DFT results

When migration of the Zn interstitial in Ti2AlC (P63/mmc) is calculated with DFT (r2SCAN), the magnetic moment of Zn at the transition state is 0 μ_B, the saddle-point relaxation volume is 10.6 Å³, the closest Zn-Al contact in the saddle-point configuration is 2.27 Å and the closest Zn-Ti contact in the saddle-point configuration is 2.59 Å.